Simulation summary

Compound & Space group & Case & Functional & Result \\
\hline
LuSbAs & No. 5 & +3% [010] uniaxial strain, lateral dimensions fixed & PET-OMat-S (machine-learned potential) & E_strain 9.554 meV atom⁻¹; uniaxial stress (tension positive) 4.002 GPa \\
Cd6Se5Te & Cm & +0.75% biaxial strain in the (010) plane & GGA-PBEsol & E_strain 0.556 meV atom⁻¹; avg. in-plane stress (+ = tension) 0.519 GPa \\
MgCd2HgTe4 & Pm & +1.12% shear strain between [010] and [100] & DFT-LDA & E_strain 0.209 meV atom⁻¹; shearing stress 0.179 GPa \\
LaZnSbS & P4/nmm & -4.5% biaxial strain in the (100) plane & r2SCAN meta-GGA & E_strain 14.97 meV atom⁻¹; avg. in-plane stress (+ = tension) -2.262 GPa \\
Na2Mg3P2S & No. 123 & (001)-plane biaxial strain: -1.6% & SevenNet-0 (machine-learned potential) & E_strain 3.626 meV atom⁻¹; avg. in-plane stress (+ = tension) -1.960 GPa \\
Ni2InSn & Fm-3m & -2% biaxial strain in the (001) plane & PET-OMat-S (machine-learned potential) & E_strain 3.423 meV atom⁻¹; avg. in-plane stress (+ = tension) -1.740 GPa \\
AgAuPt2 & No. 10 & (001)-plane biaxial strain: -1.5% & EAM (force field) & E_strain 6.186 meV atom⁻¹; avg. in-plane stress (+ = tension) -4.345 GPa \\
NiPd5Ge3 & No. 38 & (001)-plane biaxial strain: -0.8% & SevenNet-l3i5 (machine-learned potential) & E_strain 0.740 meV atom⁻¹; avg. in-plane stress (+ = tension) -0.992 GPa \\
CsCl-type AuCs & - & uniaxially strained by -1% along [110] & PET-OMAD-S (machine-learned potential) & E_strain 0.263 meV atom⁻¹; uniaxial stress (tension positive) -0.227 GPa \\
In2GeSiO7 & No. 8 & (001)-plane biaxial strain: +2% & SevenNet-0 (machine-learned potential) & E_strain 5.122 meV atom⁻¹; avg. in-plane stress (+ = tension) 3.162 GPa \\
BiK2SbO6 & No. 146 & (10-10)-plane biaxial strain: -3% & MACE-MPA-0 (machine-learned potential) & E_strain 10.13 meV atom⁻¹; avg. in-plane stress (+ = tension) -3.294 GPa \\
SrHfCO & R3m & -2.4% biaxial strain in the (0001) plane, other dimensions held & PET-OMat-S (machine-learned potential) & E_strain 17.93 meV atom⁻¹; avg. in-plane stress (+ = tension) -8.393 GPa \\
ordered Sc0.75In0.25N & No. 215 & +1% biaxial strain in (111), no Poisson relaxation & GGA-PBE & E_strain 2.668 meV atom⁻¹; avg. in-plane stress (+ = tension) 3.010 GPa \\
In2Sc2YN5 & No. 8 & (001)-plane biaxial strain: +1% & SevenNet-0 (machine-learned potential) & E_strain 2.184 meV atom⁻¹; avg. in-plane stress (+ = tension) 2.684 GPa \\
TaTi2C2Si & No. 186 & (0001)-plane biaxial strain: +0.75% & MACE-MPA-0 (machine-learned potential) & E_strain 1.626 meV atom⁻¹; avg. in-plane stress (+ = tension) 2.811 GPa \\
ordered CuIn0.5Ga0.5O2 & No. 164 & (10-10)-plane biaxial strain: +2% & GGA-PBE & E_strain 8.187 meV atom⁻¹; avg. in-plane stress (+ = tension) 5.143 GPa \\
delafossite TaCuN2 & - & (0001)-plane biaxial strain: +1.2% & r2SCAN meta-GGA & E_strain 4.345 meV atom⁻¹; avg. in-plane stress (+ = tension) 4.807 GPa \\
Co8NbTa2Ti & No. 160 & uniaxially strained by -1.6% along [0001] & MACE-MPA-0 (machine-learned potential) & E_strain 2.294 meV atom⁻¹; uniaxial stress (tension positive) -3.642 GPa \\
Ga2InSc3N6 & No. 8 & (001)-plane biaxial strain: +0.75% & GGA-PBEsol & E_strain 1.047 meV atom⁻¹; avg. in-plane stress (+ = tension) 2.033 GPa \\
WSeTe & - & nanosheet, biaxially strained in plane by -2.4% & PET-MAD-S 1.6 (machine-learned potential) & E_strain 10.83 meV atom⁻¹; average in-plane stress σ2D (+ tensile, − compressive) -2.291 N/m \\
WC & P63mc & +3.6% biaxial strain in the (0001) plane, other dimensions held & MACE-MPA-0 (machine-learned potential) & E_strain 63.01 meV atom⁻¹; avg. in-plane stress (+ = tension) 20.71 GPa \\
ordered Zn0.5Cd0.5WO4 & No. 3 & uniaxially strained by +1.6% along [100] & GGA-PBE & E_strain 1.096 meV atom⁻¹; uniaxial stress (tension positive) 1.981 GPa \\
Si2CGe & No. 122 & (100)-plane biaxial strain: +1.5% & PET-OMat-S (machine-learned potential) & E_strain 4.940 meV atom⁻¹; avg. in-plane stress (+ = tension) 3.432 GPa \\
SnZrSr2O6 & No. 87 & (100)-plane biaxial strain: -1.6% & rigid-ion Morse (force field) & E_strain 7.195 meV atom⁻¹; avg. in-plane stress (+ = tension) -5.378 GPa \\